DFT results

DFT (r2SCAN) gives tetragonal SnMoO4 (space group I41md) (remark: not the ground state) a magnetic moment per atom of 0.33 Bohr magnetons per atom.

hybrid DFT (HSE06) gives tetragonal SrAuPdSi2 (space group I-4m2) (remark: without LO-TO splitting) a highest phonon wavenumber at q = 0 (without LO–TO splitting) of 348 cm^-1.

DFT-PBEsol gives tetragonal In2AlP2As (space group I-4m2) (-0.8% isotropic strain within the (001) plane) an E_strained − E_unstrained of 0.951 meV per atom and a mean biaxial stress (tension positive) of -0.770 GPa.

vdW-DF3-opt2 gives Sc3PtO (space group Pm-3m) a lowest optical-branch frequency at the BZ center (negative for an imaginary mode) of 91.03 cm^-1.

rev-vdW-DF2 gives cubic WNi3 (space group Pm-3m) a formation energy of 0.12 eV atom⁻¹.

DFT-PBEsol predicts that tetragonal LaGa2 (space group I41/amd) (remark: without LO-TO splitting) has a highest phonon wavenumber at q = 0 (without LO–TO splitting) of 240 cm^-1.

hybrid DFT (HSE06) gives monoclinic ScPS2 (space group Cm) a calculated band gap of 1.94 eV.

DFT (r2SCAN) gives monoclinic Mg3Zn3HfO8 (space group C2/m) an avg. NN distance at the Hf site (6 neighbors) of 2.058 Å.

DFT (r2SCAN) gives cubic Pb2FeWO6 (space group Fm-3m) a N(E) within ~0.2 eV of EF of 0.206 states/eV per atom, a spin polarization P close to the Fermi level of -100 % and a highest spin magnetic moment among all atomic sites of 3.795 μ_B.

DFT (r2SCAN) gives tetragonal CsCa4As3 (space group P4/mmm) an average volume per atom of 36.4 Å3/atom.

DFT (LDA) predicts that monoclinic TlCdInI2Br4 (space group C2) has a formation energy of -1.00 eV atom⁻¹.

DFT-PBEsol gives rhombohedral Pb4Hg2SnTe7 (space group R3m) a ρ of 8.535 g/cm^3, an average nearest-neighbour interatomic distance of 3.118 Å, a lattice constant a of 4.466 Å, a unit-cell parameter c of 75.77 Å and an avg. NN distance at the Hg site (6 neighbors) of 3.053 Å.

hybrid DFT (HSE06) gives trigonal KSrRhF6 (space group P312) an average volume per atom of 16.8 Å3/atom.

DFT (r2SCAN) gives trigonal In4Ga2As3Sb3 (space group P3m1) (remark: without LO-TO splitting) a highest phonon wavenumber at q = 0 (without LO–TO splitting) of 246 cm^-1.

PET-OMAD-S (machine-learned potential) predicts that rhombohedral BaRh2Ga (space group R-3m) has a bulk modulus B of 54 GPa.

PET-MAD-S 1.6+D3(BJ) (machine-learned potential) gives tetragonal CuAlS2 (space group P-4m2) (at 9 GPa) a direction-averaged lattice contribution to the thermal conductivity at 300 K of 6.255 W/mK, a basal-plane (⊥ c) lattice thermal conductivity at T = 300 K of 7.094 W/mK, a phonon thermal conductivity along the c-axis at 300 K of 4.576 W/mK and an average κL at 300 K (isotopically pure) of 6.297 W/mK.